Calculated properties

RPBE//rev-vdW-DF2 gives the reaction Ru(cymene)(chd)* → Ru(cyclo[CH2CHCHCHCHCH])(cymene)* + H* on Ru(10-11) (chd: 1,3-cyclohexadiene, cymene: p-cymene) (remark: a lower path, on which other bonds change too, may exist; the reactant is unbound in this method, so this means little) a transition-state energy relative to the adsorbed reactant of 0.28 eV.